First-principles data

Within r2SCAN+rVV10 with HSE06 band edges, TiTc(100) on B4C(010) (remark: this method failed a lab check: a barrier's change between two metals on one substrate) is found to have an n-SBH of 2.35 eV and a p-SBH of 1.43 eV.